Computed values

DFT-r2SCAN run on alpha-Sr2V2O7(010) surface finished: ionisation energy = 7.40 eV
r2SCAN+rVV10 run on CdAl2SiP4 [Pmn21], (010) surface finished: ionisation energy = 5.92 eV
DFT-r2SCAN run on trigonal Mg2CdS3 (magnesium cadmium sulfide) [P-3m1, No. 164], (10-14) surface finished: ionisation energy = 5.59 eV
DFT-r2SCAN run on orthorhombic Bi2O3 (bismuth oxide) [P21212, No. 18], (010) surface finished: ionisation energy = 5.23 eV
DFT-r2SCAN run on CsCu3O2 [P-3m1], (0001) surface finished: ionisation energy = 2.10 eV
DFT-r2SCAN run on monoclinic LuHf2(CN2)N3(001) surface [C2/m, No. 12] finished: ionisation energy = 6.84 eV
DFT-r2SCAN run on orthorhombic TaO(PO4) [Pnma, No. 62], (011) surface finished: ionisation energy = 9.45 eV
DFT-r2SCAN run on monoclinic ZnGaAlGeN4(001) surface [P21, No. 4] finished: ionisation energy = 6.07 eV